DFT results

We ran PBEsol+DMFT at 600 K with a fixed double counting, paramagnetic on Ti4GaC3 in P6_3/mmc and found that its paramagnet's gap by DMFT is 0.0 eV, its mass enhancement by DMFT is 1.11, its electronic heat capacity coefficient γ by DMFT, per formula unit is 4.8 mJ/(mol K²), its largest instantaneous local moment along one axis by DMFT is 1.52 μB and its paramagnet's largest lasting local moment along one axis by DMFT is 0.05 μB.
When Zn5Te4Se in P3m1 is calculated with r2SCAN+rVV10, the net magnetic moment is 0.00 μB/atom.